Calculated properties

r²SCAN run on Nb-doped Σ3(110) twist grain boundary in bcc molybdenum, lowest-energy site, one solute atom per 0.84 nm² finished: distance from the Nb solute to the nearest Mo atom = 2.73 angstrom, Q_Bader(Nb solute) = 0.68 e, site volume of the Nb solute from Voronoi tessellation = 15.9 Å^3